| formula | space group | system | functional | result |
|---|---|---|---|---|
| NbO6RuSr2 | P4/mcc | - | MACE-MPA-0 (machine-learned potential) | maximum phonon frequency at Γ (simulation cell) 719.4 cm-1; energy relative to the I4/m ordering 19.89 meV atom⁻¹ |
| MgSnBr6 | - | sheet | LDA (VWN) | theoretical band gap 1.92 eV |